{"formula": "In3Ga3Se2STe3", "case": "2D sheet", "xc": "PBE", "calculated band gap E_g [eV]": 0.33}
{"formula": "akimotoite (MgSiO3)", "sg": "R-3", "xc": "GW (G₀W₀@PBE)", "calculated band gap E_g [eV]": 9.15, "observed": "MgSiO3 (enstatite, Pbca): band gap = 8.8 eV (300 K, normal-incidence specular reflectance)"}